aqueous [Fe(NH3)4(H2O)2]²⁺, octahedral, quintet / B3LYP-D4/C-PCM with no outer waters (remark: a species may have a lower form) / shortest bond length from Fe to ammonia: 2.188 Å / longest bond length from Fe to ammonia: 2.211 Å / Fe–OH₂ distance: 2.267 Å
[Fe(NH₃)₆]²⁺(aq), octahedral, S = 2 / B3LYP-D4/C-PCM with no outer waters / shortest bond length from Fe to ammonia: 2.235 Å / longest bond length from Fe to ammonia: 2.259 Å
[Fe(NH₃)₃(OH)(H₂O)₂]²⁺(aq), octahedrally coordinated, sextet spin state / B3LYP-D4/C-PCM with no outer waters / shortest bond length from Fe to ammonia: 2.135 Å / longest bond length from Fe to ammonia: 2.176 Å / Fe–OH bond length: 1.851 Å / Fe–OH₂ distance: 2.176 Å